DFT results

- BaCaMgSbP (Cmc2₁, #36), holes: r2SCAN+SOC (remark: The undoped crystal's own electrons and holes change the coefficient by 10 μV/K or more up to 10¹⁸ per cm³ at 900 K, and the second set's often at heavier doping and lower temperature too. Those values hang on the gap, and on giving electrons and holes the same relaxation time. r2SCAN usually makes a gap too narrow. HSE06 gives these bands a gap of 1.19 eV) Seebeck coefficient at 300 K (doping 1e+18 per cm³) 500 μV/K, Seebeck coefficient at 300 K (doping 1e+19 per cm³) 306 μV/K, Seebeck coefficient at 300 K (doping 1e+20 per cm³) 131 μV/K, Seebeck coefficient at 300 K (doping 1e+21 per cm³) 37 μV/K
- ordered Mg₂Ge₀.₅Si₀.₅ (P4/mmm, #123), holes: HSE06+SOC Seebeck coefficient at 300 K (doping 1e+18 per cm³) 527 μV/K, Seebeck coefficient at 300 K (doping 1e+19 per cm³) 333 μV/K, Seebeck coefficient at 300 K (doping 1e+20 per cm³) 160 μV/K, Seebeck coefficient at 300 K (doping 1e+21 per cm³) 45 μV/K
- corundum-type Mg₄Nb₂O₉, holes: HSE06+SOC Seebeck coefficient at 300 K (doping 1e+18 per cm³) 679 μV/K, Seebeck coefficient at 300 K (doping 1e+19 per cm³) 482 μV/K, Seebeck coefficient at 300 K (doping 1e+20 per cm³) 296 μV/K, Seebeck coefficient at 300 K (doping 1e+21 per cm³) 145 μV/K
- SrZn₂As₂ (P3̄m1, #164), holes: r2SCAN+SOC (remark: The undoped crystal's own electrons and holes change the coefficient by 10 μV/K or more up to 10¹⁹ per cm³ at 900 K, and the second set's often at heavier doping and lower temperature too. Those values hang on the gap, and on giving electrons and holes the same relaxation time. r2SCAN usually makes a gap too narrow. HSE06 gives these bands a gap of 1.05 eV) Seebeck coefficient at 300 K (doping 1e+18 per cm³) 360 μV/K, Seebeck coefficient at 300 K (doping 1e+19 per cm³) 194 μV/K, Seebeck coefficient at 300 K (doping 1e+20 per cm³) 81 μV/K, Seebeck coefficient at 300 K (doping 1e+21 per cm³) 30 μV/K